With GGA-PBE, we obtain for a neutral Ru vacancy (next to 4 Al, 3 Nb and 1 Ti) in rhombohedral Al<sub>2</sub>NbRu<sub>4</sub>Ti (R-3m) (cell size N<sub>atoms</sub> = 32) a mean outward NN displacement Δr around the defect of -0.037 Å and a largest displacement of a host atom of 0.074 Å. With PET-MAD-S 1.6+D3(BJ) (machine-learned potential), we obtain for cubic Ag<sub>3</sub>Br<sub>4</sub>Cu (P-43m) a bulk elastic modulus of 38 GPa.